Within r2SCAN+rVV10 shifted to the HSE06 gap, C₉H₁₃FN₆O₃ in P1̄ is found to have a zero-frequency electronic refractive index of 1.75, a high-frequency relative permittivity of 3.05, a n at 589 nm of 1.79, a long-wavelength birefringence of 0.459, an optical birefringence at 589 nm of 0.517 and an Abbe number V_d of 22.
BaV₂O₁₀As₂ in Cc was studied in r2SCAN+U shifted to the HSE06 gap, where its zero-frequency electronic refractive index equals 1.88, its high-frequency relative permittivity equals 3.52, its n at 589 nm equals 1.91, its long-wavelength birefringence equals 0.077, its optical birefringence at 589 nm equals 0.081 and its Abbe number V_d equals 39.
Within r2SCAN+U+rVV10 shifted to the HSE06 gap, Cr₂CaF₁₂ in P1̄ is found to have a zero-frequency electronic refractive index of 1.72, a high-frequency relative permittivity of 2.97, a n at 589 nm of 1.78, a long-wavelength birefringence of 0.046, an optical birefringence at 589 nm of 0.048 and an Abbe number V_d of 14.
Within r2SCAN+rVV10 shifted to the HSE06 gap, PdCdCsBr₆ in C2 is found to have a zero-frequency electronic refractive index of 2.02, a high-frequency relative permittivity of 4.09, a n at 589 nm of 2.24, a long-wavelength birefringence of 0.102, an optical birefringence at 589 nm of 0.118 and a direct optical absorption onset E_onset at 1 μm⁻¹ of 1.65 eV.
Within r2SCAN shifted to the HSE06 gap + SOC, U₂PbSrO₈ in R3̄m is found to have a zero-frequency electronic refractive index of 2.39, a high-frequency relative permittivity of 5.73, a n at 589 nm of 2.54, a long-wavelength birefringence of 0.001, an optical birefringence at 589 nm of 0.061 and an Abbe number V_d of 12.
TlLiS in P4/nmm was studied in r2SCAN+rVV10 shifted to the HSE06 gap, where its zero-frequency electronic refractive index equals 2.70, its high-frequency relative permittivity equals 7.31, its n at 589 nm equals 3.04, its long-wavelength birefringence equals 0.142, its optical birefringence at 589 nm equals 0.126 and its direct optical absorption onset E_onset at 1 μm⁻¹ equals 2.16 eV.
Within r2SCAN+rVV10 shifted to the HSE06 gap, GeAsP in C2 is found to have a zero-frequency electronic refractive index of 3.03, a high-frequency relative permittivity of 9.18, a n at 589 nm of 3.47, a long-wavelength birefringence of 0.110, an optical birefringence at 589 nm of 0.316 and a direct optical absorption onset E_onset at 1 μm⁻¹ of 2.39 eV.
C₉H₁₂N₂O₅ in P2₁ was studied in r2SCAN+rVV10 shifted to the HSE06 gap, where its zero-frequency electronic refractive index equals 1.67, its high-frequency relative permittivity equals 2.80, its n at 589 nm equals 1.69, its long-wavelength birefringence equals 0.182, its optical birefringence at 589 nm equals 0.196 and its Abbe number V_d equals 50.
Within r2SCAN shifted to the HSE06 gap, Gd2PuO6 in P-3m1 is found to have a zero-frequency electronic refractive index of 2.48, a high-frequency relative permittivity of 6.13, a n at 589 nm of 2.82, a long-wavelength birefringence of 0.173, an optical birefringence at 589 nm of 0.313 and a direct optical absorption onset E_onset at 1 μm⁻¹ of 2.26 eV.
Within r2SCAN+rVV10 shifted to the HSE06 gap, UIClF in R3m is found to have a zero-frequency electronic refractive index of 1.99, a high-frequency relative permittivity of 3.97, a n at 589 nm of 2.07, a long-wavelength birefringence of 0.041, an optical birefringence at 589 nm of 0.083 and a direct optical absorption onset E_onset at 1 μm⁻¹ of 2.74 eV.
Within r2SCAN shifted to the HSE06 gap, SnMgCu₂Se₄ in Pmn2₁ is found to have a zero-frequency electronic refractive index of 2.86, a high-frequency relative permittivity of 8.18, a n at 589 nm of 3.09, a long-wavelength birefringence of 0.155, an optical birefringence at 589 nm of 0.470 and a direct optical absorption onset E_onset at 1 μm⁻¹ of 1.09 eV.
Within r2SCAN+rVV10 shifted to the HSE06 gap, C₁₀H₆Br₄Cl₂CoN₂ in P4̄b2 is found to have a zero-frequency electronic refractive index of 1.83, a high-frequency relative permittivity of 3.37, a n at 589 nm of 1.87, a long-wavelength birefringence of 0.200, an optical birefringence at 589 nm of 0.214 and an Abbe number V_d of 36.
Rh₃Cs₂S₄ in Fmmm was studied in r2SCAN+rVV10 shifted to the HSE06 gap, where its zero-frequency electronic refractive index equals 2.63, its high-frequency relative permittivity equals 6.93, its n at 589 nm equals 3.04, its long-wavelength birefringence equals 0.368, its optical birefringence at 589 nm equals 0.656 and its direct optical absorption onset E_onset at 1 μm⁻¹ equals 2.04 eV.
Al₂CuLi₃O₆ in C2/m was studied in r2SCAN shifted to the HSE06 gap, where its zero-frequency electronic refractive index equals 1.98, its high-frequency relative permittivity equals 3.91, its n at 589 nm equals 2.09, its long-wavelength birefringence equals 0.165, its optical birefringence at 589 nm equals 0.213 and its Abbe number V_d equals 10.
Within r2SCAN shifted to the HSE06 gap, Sr2ScSbO6 in C2/m is found to have a zero-frequency electronic refractive index of 1.90, a high-frequency relative permittivity of 3.60, a n at 589 nm of 1.93, a long-wavelength birefringence of 0.013, an optical birefringence at 589 nm of 0.014 and an Abbe number V_d of 47.
C₂₂H₂₂CuN₈O₄ in P1̄ was studied in r2SCAN+rVV10 shifted to the HSE06 gap, where its zero-frequency electronic refractive index equals 1.75, its high-frequency relative permittivity equals 3.07, its n at 589 nm equals 1.80, its long-wavelength birefringence equals 0.522, its optical birefringence at 589 nm equals 0.597 and its Abbe number V_d equals 21.
Np₂MgCs₂Se₆ in C2/m was studied in r2SCAN+rVV10 shifted to the HSE06 gap, where its zero-frequency electronic refractive index equals 2.25, its high-frequency relative permittivity equals 5.07, its n at 589 nm equals 2.43, its long-wavelength birefringence equals 0.179, its optical birefringence at 589 nm equals 0.291 and its direct optical absorption onset E_onset at 1 μm⁻¹ equals 2.38 eV.
Within r2SCAN shifted to the HSE06 gap, AmNaFr₂F₆ in Fm3̄m is found to have a zero-frequency electronic refractive index of 1.53, a high-frequency relative permittivity of 2.35, a n at 589 nm of 1.54, an Abbe number V_d of 88, a direct optical absorption onset E_onset at 1 μm⁻¹ of 3.70 eV and a computed E_onset − E_g of 0.06 eV.
Within r2SCAN+U shifted to the HSE06 gap, SnMnO₄ in I4₁md is found to have a zero-frequency electronic refractive index of 2.38, a high-frequency relative permittivity of 5.66, a n at 589 nm of 2.54, a long-wavelength birefringence of 0.099, an optical birefringence at 589 nm of 0.079 and a direct optical absorption onset E_onset at 1 μm⁻¹ of 3.03 eV.
Within r2SCAN+U shifted to the HSE06 gap, RuCoSrO₆ in P312 is found to have a zero-frequency electronic refractive index of 3.01, a high-frequency relative permittivity of 9.05, a n at 589 nm of 2.27, a long-wavelength birefringence of 0.670, an optical birefringence at 589 nm of 0.335 and a direct optical absorption onset E_onset at 1 μm⁻¹ of 1.49 eV.
Within r2SCAN+U+rVV10 shifted to the HSE06 gap, Cr₂Cs₃I₉ in R3̄c is found to have a zero-frequency electronic refractive index of 2.17, a high-frequency relative permittivity of 4.73, a n at 589 nm of 2.78, a long-wavelength birefringence of 0.035, an optical birefringence at 589 nm of 0.179 and a direct optical absorption onset E_onset at 1 μm⁻¹ of 2.04 eV.
Within r2SCAN+rVV10 shifted to the HSE06 gap, LaAtCl₂ in P2₁/m is found to have a zero-frequency electronic refractive index of 2.15, a high-frequency relative permittivity of 4.60, a n at 589 nm of 2.23, a long-wavelength birefringence of 0.088, an optical birefringence at 589 nm of 0.108 and an Abbe number V_d of 19.
Within r2SCAN+rVV10 shifted to the HSE06 gap, C₁₄H₂₄Cu₂O₂₂ in P1̄ is found to have a zero-frequency electronic refractive index of 1.62, a high-frequency relative permittivity of 2.62, a n at 589 nm of 1.63, a long-wavelength birefringence of 0.136, an optical birefringence at 589 nm of 0.146 and an Abbe number V_d of 58.
Within r2SCAN+rVV10 shifted to the HSE06 gap, C₇H₁₁N₃O₃ in P1̄ is found to have a zero-frequency electronic refractive index of 1.88, a high-frequency relative permittivity of 3.53, a n at 589 nm of 2.08, a long-wavelength birefringence of 0.693, an optical birefringence at 589 nm of 1.049 and an Abbe number V_d of 3.1.
PaSc₂Tl₂S₆ in C2/m was studied in r2SCAN+rVV10 shifted to the HSE06 gap, where its zero-frequency electronic refractive index equals 2.50, its high-frequency relative permittivity equals 6.24, its n at 589 nm equals 2.38, its long-wavelength birefringence equals 0.086, its optical birefringence at 589 nm equals 0.175 and its direct optical absorption onset E_onset at 1 μm⁻¹ equals 1.70 eV.
Within r2SCAN+U+rVV10 shifted to the HSE06 gap, Ti₃OCl₇ in Cm is found to have a zero-frequency electronic refractive index of 1.95, a high-frequency relative permittivity of 3.80, a n at 589 nm of 2.01, a long-wavelength birefringence of 0.132, an optical birefringence at 589 nm of 0.165 and a direct optical absorption onset E_onset at 1 μm⁻¹ of 2.64 eV.
Within r2SCAN+rVV10 shifted to the HSE06 gap, Sn₂MgCaSe₄ in P2/m is found to have a zero-frequency electronic refractive index of 3.19, a high-frequency relative permittivity of 10.2, a n at 589 nm of 3.70, a long-wavelength birefringence of 0.084, an optical birefringence at 589 nm of 0.136 and a direct optical absorption onset E_onset at 1 μm⁻¹ of 1.68 eV.
CdPbCaCl₆ in P3̄1c was studied in r2SCAN+rVV10 shifted to the HSE06 gap, where its zero-frequency electronic refractive index equals 1.87, its high-frequency relative permittivity equals 3.48, its n at 589 nm equals 1.91, its long-wavelength birefringence equals 0.019, its optical birefringence at 589 nm equals 0.020 and its Abbe number V_d equals 27.
RuCoSr₃O₆ in C2/c was studied in r2SCAN+U shifted to the HSE06 gap, where its zero-frequency electronic refractive index equals 2.10, its high-frequency relative permittivity equals 4.41, its n at 589 nm equals 2.24, its long-wavelength birefringence equals 0.141, its optical birefringence at 589 nm equals 0.245 and its direct optical absorption onset E_onset at 1 μm⁻¹ equals 2.26 eV.
N₂H₆AsF₅ in Ama2 was studied in r2SCAN+rVV10 shifted to the HSE06 gap, where its zero-frequency electronic refractive index equals 1.54, its high-frequency relative permittivity equals 2.38, its n at 589 nm equals 1.56, its long-wavelength birefringence equals 0.043, its optical birefringence at 589 nm equals 0.047 and its Abbe number V_d equals 62.
Within r2SCAN+rVV10 shifted to the HSE06 gap, NaGdTe2 in R-3m is found to have a zero-frequency electronic refractive index of 2.64, a high-frequency relative permittivity of 6.98, a n at 589 nm of 3.06, a long-wavelength birefringence of 0.182, an optical birefringence at 589 nm of 0.414 and a direct optical absorption onset E_onset at 1 μm⁻¹ of 2.19 eV.
Within r2SCAN shifted to the HSE06 gap + SOC, Ba3Bi2F12 in P1 is found to have a zero-frequency electronic refractive index of 1.64, a high-frequency relative permittivity of 2.70, a n at 589 nm of 1.66, a long-wavelength birefringence of 0.033, an optical birefringence at 589 nm of 0.037 and an Abbe number V_d of 46.